First-principles data

| crystal | space group | system | method | remark | result |
|---|---|---|---|---|---|
| tetragonal Ir-Pt-Ni compound Ir2PtNi | I-4m2 | - | DFT-PBEsol | without LO-TO splitting | highest zone-center phonon 226 cm⁻¹ |
| hexagonal titanium niobium carbide TiNbC2 | P-6m2 | - | MACE-MPA-0 (machine-learned potential) | - | lowest optical phonon at the zone centre (negative if imaginary) 213.8 cm⁻¹ |
| AgHg2GaS4 | I-42m | - | HISS+SOC | - | theoretical smallest direct gap 1.717 eV; hole mass (harmonic mean over directions) 0.493 m_e; shear modulus (Hill average) 21.75 GPa; Young's modulus (Hill average) 58.98 GPa; elastic constant C11 87.26 GPa; elastic constant C12 59.56 GPa |
| tetragonal Al3PAs2 | I-4m2 | ε_biax = +2% in the (001) plane, all other strains zero | DFT-r2SCAN | - | energy relative to the unstrained cell 9.702 meV/atom; mean in-plane stress, positive in tension 3.394 GPa |
| In2Bi2Se5 | P-3m1 | -1.5% biaxial strain in the (0001) plane | rVV10 | - | volume 28 Å³ per atom |
| CoNi2IrAl4 | Pmmm | - | vdW-DF-C09 | - | volume 12 Å³ per atom |
| orthorhombic calcium magnesium selenide Ca3MgSe4 | Imm2 | - | MACE-MPA-0 (machine-learned potential) | - | bulk modulus 41 GPa |
| monoclinic GaAl4As2N3 | C2 | - | PET-OMAD-S (machine-learned potential) | - | volume 14 Å³ per atom |